DFT results

[transition-state theory on HSE06-D3(BJ)//r²SCAN+rVV10] H-covered Si(110), reaction H* + H* → H2(g) (recombinative desorption) at two bonded surface atoms (Si-H and Ge-H), in-plane supercell area 1.25 nm² (remark: r2SCAN+rVV10 missed its lab check on barriers; a higher saddle may lie on the way; other bonds change too; the surface rearranged as it relaxed): log10 of the rate constant of crossing the barrier in s⁻¹ (400 °C) = -4.2, log10 of the rate constant of crossing the barrier in s⁻¹ (600 °C) = -0.1, log10 of the rate constant of crossing the barrier in s⁻¹ (800 °C) = 2.5, log10 of the rate constant of crossing the barrier in s⁻¹ (1000 °C) = 4.3
[transition-state theory on rev-vdW-DF2//r²SCAN+rVV10] hydrogen-passivated silicon (001) 2×1 surface with one P neighbour in the top layer, at the nearest equivalent site not bonded to the reaction site, reaction H* + H* → H2(g) (recombinative desorption) at the two atoms of one dimer (Si-H and Si-H), P without H, 2.36 nm² supercell (remark: r2SCAN+rVV10 missed its lab check on barriers): log10 of the rate constant of crossing the barrier in s⁻¹ (400 °C) = -4.9, log10 of the rate constant of crossing the barrier in s⁻¹ (600 °C) = -0.7, log10 of the rate constant of crossing the barrier in s⁻¹ (800 °C) = 1.9, log10 of the rate constant of crossing the barrier in s⁻¹ (1000 °C) = 3.8
[transition-state theory on r²SCAN+rVV10] GaN(0001), with OH on three in four of the top Ga atoms and H2O on the rest, reaction O-H* + Hf(NMe2)4 → O-Hf(NMe2)3* + HNMe2 (first ligand exchange), in-plane supercell area 1.05 nm² (remark: this method missed its lab check on barriers; a barrierless path may exist; a lower path may exist; the polar slab has an unscreened field): log10 of the rate constant of crossing the barrier in s⁻¹ (from the adsorbed state, 100 °C) = 8.8, log10 of the rate constant of crossing the barrier in s⁻¹ (from the adsorbed state, 200 °C) = 9.6, log10 of the rate constant of crossing the barrier in s⁻¹ (from the adsorbed state, 300 °C) = 10.2, log10 of the rate constant of crossing the barrier in s⁻¹ (from the adsorbed state, 400 °C) = 10.6
[transition-state theory on HSE06-D3(BJ)//r²SCAN+rVV10] Si(100)-(2×1) slab fully Cl-capped at the dimers, one Cl per dimer atom, etch step (*Si)SiCl3 + Cl(g) → *Si• + SiCl4(g) (Cl• breaking the last Si-Si back bond; once the site has reacted with 2 Cl2; Ge in place of one of the site's Si neighbours), 1.18 nm² slab cell (remark: this method missed its lab check on barriers; a lower path may exist; includes the strain of a crowded layer; semilocal DFT tends to lower or remove radicals' barriers): log10 of the rate constant of crossing the barrier in s⁻¹ (from the adsorbed state, 25 °C) = 2.1, log10 of the rate constant of crossing the barrier in s⁻¹ (from the adsorbed state, 250 °C) = 6.5, log10 of the rate constant of crossing the barrier in s⁻¹ (from the adsorbed state, 600 °C) = 8.9
[transition-state theory on HSE06-D3(BJ)//r²SCAN+rVV10] α-cristobalite SiO2(101) with 4.9 single silanols per nm², reaction Ru(chd)(CO)3 → Ru(chd)(CO)2* + CO (neutral ligand's displacement; chd = 1,3-cyclohexadiene), 1.63 nm² cell (remark: not checked against measurements): log10 of the rate constant of crossing the barrier in s⁻¹ (from the adsorbed state, 100 °C) = -7.2, log10 of the rate constant of crossing the barrier in s⁻¹ (from the adsorbed state, 200 °C) = -2.7, log10 of the rate constant of crossing the barrier in s⁻¹ (from the adsorbed state, 300 °C) = 0.2, log10 of the rate constant of crossing the barrier in s⁻¹ (from the adsorbed state, 400 °C) = 2.2
[transition-state theory on r²SCAN+rVV10] amorphous-phase HfF₄, ligand transfer F* + AlCl(CH3)2 → Cl* + AlF(CH3)2, which hands Cl to a top Hf atom (originally bonded to 6 F), 1.39 nm² slab cell (remark: this method missed its lab check on barriers; a barrierless path may exist; a ligand has nearly transferred in the adsorbed state; a lower path may exist; much of the barrier may be the way back from a partly reacted state; one site of one small amorphous model; the products lie above the transition state): log10 of the rate constant of crossing the barrier in s⁻¹ (from the adsorbed state, 150 °C) = 1.9, log10 of the rate constant of crossing the barrier in s⁻¹ (from the adsorbed state, 250 °C) = 4.2, log10 of the rate constant of crossing the barrier in s⁻¹ (from the adsorbed state, 350 °C) = 5.7
[transition-state theory on rev-vdW-DF2//r²SCAN+rVV10] bare Rh(111), reaction WCl5 → WCl4* + Cl* (dissociative adsorption), 0.99 nm² cell (remark: r2SCAN+rVV10 missed its lab check on barriers; its electronic state is in doubt; r2SCAN+rVV10's magnetism here may be an artefact): log10 of the rate constant of crossing the barrier in s⁻¹ (from the adsorbed state, 100 °C) = 11.3, log10 of the rate constant of crossing the barrier in s⁻¹ (from the adsorbed state, 200 °C) = 11.6, log10 of the rate constant of crossing the barrier in s⁻¹ (from the adsorbed state, 300 °C) = 11.8, log10 of the rate constant of crossing the barrier in s⁻¹ (from the adsorbed state, 400 °C) = 11.9
[transition-state theory on HSE06-D3(BJ)//r²SCAN+rVV10] otherwise H-covered Ge0.875Sn0.125(001)-2×1, strained to the lattice of Ge (−1.9%), reaction Cl* + H* → HCl(g) (recombinative desorption) at the two atoms of one dimer (Ge-Cl and Ge-H), 2.56 nm² cell (remark: r2SCAN+rVV10 missed its lab check on barriers; one random arrangement of the alloy; the products lie above the transition state): log10 of the rate constant of crossing the barrier in s⁻¹ (300 °C) = -1.8, log10 of the rate constant of crossing the barrier in s⁻¹ (400 °C) = 0.4, log10 of the rate constant of crossing the barrier in s⁻¹ (500 °C) = 2.1